Simulation summary

formula & space group & system & theory & remark & result \\
\hline
cubic aluminium arsenide & - & Cl$_{As}$, charge state +2 & PBEsol & rough, as an atom is too loosely held to be harmonic & radial force constant of the shortest Cl–Al pair -0.4 eV/Å²; radial force constant k$_{r}$ between Cl and each of the 2nd to 4th closest neighbouring Al atoms -0.7 eV/Å² \\
hafnium zirconate & Pc & Al$_{Hf}$-H$_{i}$ complex, polar orthorhombic phase, Hf and Zr in alternate (001) planes, charge 0, C1 symmetry, local vibrational mode: the highest of 2, mainly a stretch of O-H & PBEsol at r2SCAN's lattice & - & harm. freq. 3247 1/cm \\
4-atom Ag cluster supported on α-cristobalite SiO$_{2}$(101) with a single-silanol density of 4.9 nm⁻² & - & most favorable adsorption geometry found, cluster unreacted with the surface & rev-vdW-DF2 & the same calculation in r2SCAN+rVV10 missed its lab check; may include a change of the surface itself & energy required to detach a single atom from the cluster onto the bare surface as an isolated adatom 1.88 eV \\
amorphous Zn2SiO4 & - & reaction Si-O + HF → Si-F + H-O of one molecule with one Si-O bond, at one 1.6 Å bond picked for a low transition state, with the attacked Si bonded to 4 O, and the leaving O to 1 Si and 1 Zn at an angle of 109° to the bond, with the molecule beside it, before it reacts & r2SCAN+rVV10 & a learned potential made the glass; other bonds change too; the molecule is no longer intact at the start & distance between the attacked Si and the leaving O 1.63 Å; Si–F_mol distance at the attacked Si 3.33 Å; internuclear distance r from the transferred H to the F of the attacking molecule 1.24 Å; distance between the leaving-group oxygen and the transferring hydrogen 1.08 Å \\
the gas-phase dissociative ionization e⁻ + RuOI → RuI⁺ + O + 2 e⁻ & - & - & CCSD(T)//ωB97X-D3(BJ) & not checked against measurements; some of this molecule's thresholds have a large triples correction; a ground state's spin is unsure & thermochemical threshold at 0 K 12.56 eV \\
MgO(100) from a bare start, with 0.7 O per nm² substituted, each by 2 Br & - & surface area of 1.41 nm² per cell & r2SCAN+rVV10 & - & number of broken back bonds per cell 0.0 \\
reaction Cu(dmap)2* → Cu(CH3N(CH3)CH2CH(CH2)O)(dmap)* + H* on Al-terminated θ-CuAl2(001) & - & dmap: 1-dimethylamino-2-propoxide & optB88-vdW//rev-vdW-DF2 & the same calculation in rev-vdW-DF2 missed its lab check & barrier height from the adsorbed reactant to the transition state 1.68 eV; transition-state energy relative to the gas-phase reactant -3.16 eV \\
SiMe2(NMe2)2 adsorbed on amorphous HfO2 with 6.7 OH per nm² & - & molecular adsorption, coverage 0.84 nm⁻² & RPBE-D3//r2SCAN+rVV10 & not checked against measurements; one small patch, and a learned potential made the glass & energy of adsorption, negative when adsorption is favorable -1.13 eV \\
gas-phase reaction CoCp(CO)(NMe3) → CoCp(CO) + NMe3 & - & - & a collision-limit estimate on PBE0-D3(BJ) & not checked against measurements; a ground state's spin is unsure & upper bound on log10(k∞/s⁻¹) at 200 °C 11.7; upper bound on log10(k∞/s⁻¹) at 300 °C 12.7 \\
free-standing monolayer 1H-MoS2 with O in place of both S atoms of one column & - & periodic sheet model, 81 atoms per supercell & r2SCAN+rVV10 & - & HOMO energy relative to the vacuum level -6.11 eV; E$_{LUMO}$ − E$_{vac}$ -4.48 eV \\
amorphous Ga$_{2}$O$_{3}$ (a-Ga$_{2}$O$_{3}$) & - & O atom (bonded to 3 Ga; 2.37 Å from the defect) at an O vacancy (charge +2; the missing O was bonded to 3 Ga; nearest metals Ga at 2.0 Å, Ga at 2.1 Å, Ga at 2.7 Å, Ga at 3.0 Å and Ga at 3.0 Å) & HSE06 on r2SCAN geometries & such values missed their lab check; a learned potential made the glass & ¹⁷O QCC (C_Q) 5.73 MHz \\
amorphous indium-gallium oxide (3:1 In:Ga) & - & O atom (bonded to 4 In; 3.80 Å from the defect) at interstitial H (charge +1; as a hydroxyl; nearest metals In at 2.7 Å, In at 2.8 Å, In at 2.8 Å, Ga at 3.0 Å and In at 3.2 Å) & LAK on r2SCAN geometries & such values missed their lab check; a learned potential made the glass; includes a lasting rearrangement of the glass & ¹⁷O QCC (C_Q) 2.14 MHz \\